{"formula": "YSbO4", "sg": "I41/a", "xc": "DFT (PBEsol)", "m_e* [m0]": 0.39}
{"formula": "HfNiSi₄", "sg": "R3̄m, No. 166", "xc": "MS0", "remark": "doubtful: the average over energy may be far from the value at the Fermi level itself, and can even change the other way", "density of electronic states g(E) within roughly 0.2 eV on either side of the Fermi level [states/eV per atom]": 0.295}
{"formula": "FePt₂In", "sg": "P4/mmm, No. 123", "xc": "r2SCAN meta-GGA", "remark": "not the ground state", "net magnetization [μ_B/atom]": 0.92}
{"formula": "Ca2NI", "sg": "P63/mmc", "case": "+1% biaxial strain in the (10-10) plane", "xc": "r2SCAN meta-GGA", "lowest optical phonon frequency at Γ (imaginary shown as negative) [1/cm]": 49.95, "mean high-frequency relative permittivity": 5.130, "direction-averaged n(0)": 2.265}
{"formula": "AlIn3AsSb3", "sg": "Cm", "xc": "DFT (PBEsol)", "volume per atom [Å3/atom]": 31.4}
{"formula": "Ga₂S₂Se", "sg": "Cc, No. 9", "case": "-2% biaxial strain in the (001) plane", "xc": "DFT (PBEsol)", "lowest optical phonon frequency at Γ (imaginary shown as negative) [1/cm]": 59.87}
{"formula": "TiMoSSe3", "sg": "P3m1", "xc": "DFT-LDA", "bulk elastic modulus [GPa]": 52}
{"formula": "Ge₅Sn", "sg": "Imm2, No. 44", "xc": "rev-vdW-DF2", "density of electronic states g(E) within roughly 0.2 eV on either side of the Fermi level [states/eV per atom]": 0.058}
{"formula": "PbSiO₄", "sg": "C222₁, No. 20", "xc": "HSE06 hybrid DFT", "calculated band gap [eV]": 2.86}
{"formula": "In₄GaP₄As", "sg": "I4̄m2, No. 119", "case": "at 1 GPa", "xc": "PET-OMat-S (machine-learned potential)", "lowest optical phonon frequency at Γ (imaginary shown as negative) [1/cm]": 47.07}
{"formula": "Ca₂YS₃", "sg": "P3̄m1, No. 164", "case": "-3% uniaxial strain along [0001]", "xc": "HSE06 hybrid DFT", "calculated band gap [eV]": 0.00}
{"formula": "MoN", "sg": "P63/mmc", "case": "+1% uniaxial strain along [0001], other dimensions held", "xc": "rev-vdW-DF2", "calculated band gap [eV]": 0.00, "observed": "unstrained MoN (phase not stated): band gap 0 eV (a metal, no gap)"}
{"formula": "RbNaZn₂Sb₂", "sg": "P3̄m1, No. 164", "xc": "DFT (PBEsol)", "lowest optical phonon frequency at Γ (imaginary shown as negative) [1/cm]": 39.45}
{"formula": "BaAg₂SnS₄", "sg": "I222, No. 23", "xc": "B1WC", "calculated direct band gap [eV]": 2.161}
{"formula": "LaBiO₂Se", "sg": "P2₁/m, No. 11", "xc": "MACE-MPA-0 (machine-learned potential)", "volume per atom [Å3/atom]": 21.4}
{"formula": "Na₃ScO₃", "sg": "Pm3̄m, No. 221", "xc": "DFT-LDA", "volume per atom [Å3/atom]": 12.1}